Simulation summary

With HSE06 on r2SCAN geometries, we obtain for an In atom (with a share of the trapped electrons; neighbours O at 2.15, 2.20, 2.33 and 2.34 Å; nearest metal Ga at 2.62 Å; 2.82 Å from the defect) at interstitial H (charge -1; as a hydroxyl; nearest metals Ga at 2.3 Å, Ga at 2.7 Å, Ga at 2.7 Å, Ga at 2.7 Å and In at 2.8 Å) in amorphous In-Ga oxide (In:Ga = 1:5) (remark: such values missed their lab check, which had only other elements; a learned potential made the glass; metals trap two of the electrons, and in HSE06 such forms are almost never as stable as charge +1; includes a lasting rearrangement of the glass) a C_Q(¹¹⁵In) of -506 MHz and a quadrupolar asymmetry parameter ηQ of 0.20. With DD-PBE0 on r2SCAN+rVV10 geometries, we obtain for an anatase TiO2 supercell of 16 formula units with 1 Ti replaced by Nd and 1 H added interstitially (cell relaxed to zero stress, most favorable configuration found, in space group Pm) (remark: not checked against measurements; 4f levels left out) a calculated Eg of 3.53 eV. With r2SCAN+rVV10, we obtain for AlEt3 adsorbed on bare MgO(100) (coverage 0.71 per nm², intact) a length of the shortest adsorbate-to-surface Al-O bond of 1.87 Å and a largest change in aluminum-carbon bond length on adsorption of 0.064 Å. With ωB97M-V/SMD//B3LYP-D4, we obtain for the second transition state in the aqueous cleavage of the Si-N bond of SiF3-NHBH2 (a cluster model of SiBN) by HF with H3O⁺ (3 further explicit waters, etchant at 1 mol/L, its parts already together, associative path; at this point: H transfer) a WBI of the Si–N bond to the leaving group of 0.56, an IAO atomic charge at the Si centre of 2.06 e and an IAO atomic charge on the departing N atom of -0.92 e. With TASK, we obtain for C on O's site with added H near the interface of amorphous Al2O3 on amorphous InGa3Zn2O8 (5.9 Å into the amorphous InGa3Zn2O8 from interface 1) (remark: one site in one model; shallow levels aren't counted; the passivant doesn't stay bonded at the defect; includes a wider rearrangement of the stack; its depth differs with its charge) a stable defect charge at EF − EV = 0, with EV that of a-InGa3Zn2O8 of 7 e and a q at EF = E_CBM of amorphous InGa3Zn2O8 of 1 e. Calculations on an ordered monolayer of the phosphonic acid C6H7O3P (R-PO(OH)2 → RPO3H* + ½ H2, R = phenyl) on bare β-Mo2N(001) (3.69 molecules per nm², 2 per cell) with rev-vdW-DF2 (remark: this kind of calculation missed its lab check; r2SCAN+rVV10's magnetism here may be an artefact; protons moved, so the layer isn't quite the equation's product) yield an adlayer thickness from the outermost atom of the uncoated surface to that of the adsorbates, disregarding hydrogen of 6.8 Å. With PBEsol ΔSCF on r2SCAN+rVV10 geometries, we obtain for a C atom (in a molecule with no bond to the surface; bonded to 2 H, N and C; one of 2 alike) of intact adsorbed trimethyl(pyrrolidino)silane on hydroxylated α-Al2O3(0001), with 15.3 bridging OH per nm² (coverage 0.73 per nm²) (remark: not checked against measurements) a core-level C 1s binding-energy shift (relative to C bonded to 2 H, N and C in gaseous SiMe3(NC4H8)) of -0.92 eV. With transition-state theory on HSE06-D3(BJ)//r2SCAN+rVV10, we obtain for the ligand transfer F* + SiHCl(CH3)2 → Cl* + SiHF(CH3)2, which hands Cl to a top Y atom (originally bonded to 3 O and 3 F) on fluorinated bixbyite Y2O3(111), F areal density 3.1 × 10¹⁴ cm⁻² (1.94 nm² supercell) (remark: r2SCAN+rVV10 missed its lab check on barriers; the reagent may bind far more strongly at the surface's O) a common logarithm of the elementary-step rate constant in s⁻¹ at 150 °C, referenced to the adsorbed state of 0.2, a common logarithm of the elementary-step rate constant in s⁻¹ at 250 °C, referenced to the adsorbed state of 2.5 and a common logarithm of the elementary-step rate constant in s⁻¹ at 350 °C, referenced to the adsorbed state of 4.0. Calculations on the attack by the O atom of aqueous NH2OH on MoO3 (modeled by the MoO2(OH)-OMoO2OH cluster) with rupture of the Mo–O bond (explicit solvation by 3 extra H2O, etchant conc. 1 M, alternate mechanism to the lowest found, via initial addition of the new ligand to the metal) with r2SCAN-D4/SMD//B3LYP-D4 (remark: this method missed its lab check; the metal has fewer neighbors than in many solids, so may react far more easily than its film; the metal may hold too few waters; ωB97M-V's barriers on metals are below measured ones; forms with a further bridge, which can be much lower, were left out) yield a Gibbs free energy of activation ΔG‡ at 25 °C for the greatest climb from the reactants or any previously reached minimum of 38.4 kJ mol⁻¹. Calculations on Hf0.5Zr0.5O2, tetragonal, S.G. P42/nmc, N on 3.12% of anion sites, compensating O vacancies on 1.56% of O sites (Hf16Zr16O61N2 SQS supercell, one configuration, matched to the polar phase's (111) plane at -2% biaxial strain, own lowest-energy orientation) with r2SCAN+rVV10 (remark: the tetragonal cell is distorted, and is tetragonal only on average) yield a cell volume normalized per cation site of 33.08 Å³ and an in-plane film stress, averaged over the two in-plane directions (tensile > 0) of -2.9 GPa. Calculations on CCTBA adsorbate on a pristine titanium(0001) surface (coverage 0.84 per nm², reacted: 1 of its Co on 3 Ti, 1 of its O on 1 Ti, 5 of its C on 3 Ti, 4 of its O on 3 Ti, 1 of its Co on 2 Ti, rearranged, and in the adsorbate 1 Co-Co bond opened and 1 C-C and 1 Co-C bonds formed) with vdW-DF2 (remark: the same calculation in r2SCAN+rVV10 missed its lab check; other products may be lower) yield a reactive adsorption energy from the gas (negative if exothermic) of -11.18 eV. Calculations on a Zn atom (bonded to 4 O; 1.91 Å from the defect) at an O vacancy (charge 0; the missing O was bonded to 2 In and 2 Zn; nearest metals Zn at 1.4 Å, In at 1.8 Å, Zn at 1.9 Å, In at 2.5 Å and In at 3.5 Å) in In-Ga-Zn oxide (amorphous, 2:1:3 metal atomic ratio) with DFT (r2SCAN) (remark: such values missed their lab check; a learned potential made the glass) yield a ⁶⁷Zn NMR quadrupolar coupling parameter C_Q of -6.0 MHz and a quadrupolar asymmetry parameter ηQ of 0.62.